Formula; System; Method; Remark; Solute-induced increase in specific grain boundary resistance [fΩ m²]; Resistance-area product [fΩ m²]; R̄ [%]; Landauer conductance per unit area [×10¹⁵ S/m²]
Cu solute at the Σ19(116)[1-10] symmetric tilt GB in bcc Mo; sitting substitutionally on Mo positions, solute excess counted as 3.27 solute atoms per nm²; PBEsol + Landauer transport; "the same calculation in r2SCAN missed its lab check on pure metals' clean boundaries; may not be converged"; -0.108; 0.712; 47.6; 0.6679